formula  symmetry  system  functional  remark  result
Hf₄Sc₃Zr₄  Immm  -  TASK  -  density of states within about 0.4 eV of the Fermi level 1.152 states/eV per atom
PtSeTe  P3̄m1  Bi_Te defect, 12.5% Bi  r2SCAN+D3(BJ)  -  lattice constant a 3.910 Å; lattice constant c 10.36 Å; mean distance from the doped site to its 3 nearest neighbours 2.731 Å; change in volume per atom 0.258 %
AgCuLi₂O₄  Pmm2  -  PBEsol  -  density of states within about 0.4 eV of the Fermi level 0.416 states/eV per atom; highest zone-centre vibration of the computed cell 630.8 cm⁻¹
(100) Al₂IrTi surface  I4̄m2  7.8 Å film  r2SCAN  -  work function 4.3 eV
Co₂GeSiW  Cmcm  -  r2SCAN  -  formation energy 0.2 eV/atom
ordered In₀.₂₅Al₀.₇₅P  Pm  B_Al defect (site 2 of 3), 1 in 12  r2SCAN  -  substitution energy 1.8 eV
Ga3AlN2P2  R3m  -  r2SCAN  -  density of states within about 0.2 eV of the Fermi level 0.060 states/eV per atom
AlAsGa₂N₂  P3m1  Cd_Al defect (3-fold site), 1 in 6  r2SCAN+D4  -  density of states within about 0.4 eV of the Fermi level 0.070 states/eV per atom
Ga₆P₅Sb  Cm  -  MACE-MPA-0 (machine-learned potential)  -  formation energy -0.2 eV/atom
OPtTi₃  I4/mcm  Zr_Ti defect (15-fold site), 16.7% Zr  HSE06  -  density of states within about 0.4 eV of the Fermi level 0.680 states/eV per atom
Cs2UO4  I4/mmm  (100) surface, 4.4 Å film  PBEsol+U  -  calculated band gap 2.5 eV
Mo₅NbW₂  I4/mmm  neutral Mo_Nb defect, 32-atom cell, from the pure elements  HSE06  doubtful: it includes the strain energy of another functional's geometry  formation energy 0.5 eV
CaGa₂Rh₃  P6/mmm  -  SCAN+rVV10  -  density of states within about 0.4 eV of the Fermi level 0.554 states/eV per atom
Pt7Ni4  P-1  (100) surface, 13.6 Å film  PBEsol  -  surface energy 2.3 J/m2
Pd6Au4MgAl  Amm2  -  r2SCAN-L  doubtful: it includes the strain energy of another functional's geometry  energy of mixing from Pd3Au2Al and Pd3Au2Mg in the Cmmm structure -4.515 meV/atom
Ba₆Ga₅N  R3̄c  -  r2SCAN+SOC  doubtful: it includes the strain energy of another functional's geometry  formation energy -0.6 eV/atom